Computed values

We ran r2SCAN+rVV10 on a slab model of the orthorhombic Pca21 ZrO2 (101) surface (free-standing, 8 cation layers) (Ps along c, 1 × (OH⁻ on the + face, H⁺ on the − face) adsorbed per cell of area 37 Å²) (remark: not checked against measurements) and found that its surface energy (mean of both faces, relative to the crystal and free H2O at 0 K) is 1.4 J m-2, its energy with respect to the bulk monoclinic (P21/c) phase and isolated H2O at 0 K is 439.1 meV per cation, its E(parent bulk) − E(monoclinic P21/c bulk) is 34.8 meV per cation and its ΔE per surface charge pair added by H2O uptake, vs. the bare slab (negative if favorable) is -3.451 eV.
When a free-standing HfO2 slab (parent phase: tetragonal P42/nmc, orientation: (112), cation layers: 8) (indexing cell: 3.6 × 3.6 × 5.2 Å, adsorbates: none) is calculated with PBEsol on r2SCAN+rVV10 geometries (remark: not checked against measurements; it may have no barrier to the lower form; only metastable), the surface energy (mean of both faces) is 1.7 J m-2, the relative energy with the bulk monoclinic (P21/c) phase set to zero is 618.1 meV per cation and the absolute vacuum-level difference between the two surfaces is 0.02 eV.